| compound | symmetry | functional | result |
|---|---|---|---|
| BiSn2Te3 | Immm, No. 71 | r2SCAN+rVV10 | states at Fermi level with spin-orbit coupling 0.24 per eV per atom |
| Na2Ni2PtO6 | C2/m, No. 12 | r2SCAN+U | electrons per atom (filled shells, Ni 3d) 8.1; band centre from the valence band top (filled shells, Ni 3d) -3.55 eV; electrons per atom (filled shells, Pt 5d) 7.6; band centre from the valence band top (filled shells, Pt 5d) -3.77 eV; electrons per atom (filled shells, O 2p) 5.0; band centre from the valence band top (filled shells, O 2p) -3.53 eV |
| C14H10N2O2 | P-1, No. 2 | r2SCAN+rVV10 | nearest neighbours (C–H) 1.08 Å; nearest neighbours (C–O) 1.21 Å; nearest neighbours (C–N) 1.32 Å; nearest neighbours (C–C) 1.38 Å |
| Ca2La6CoRu | Fm-3m, No. 225 | r2SCAN | magnetisation 0.013 T; spin polarisation at Fermi level 5 % |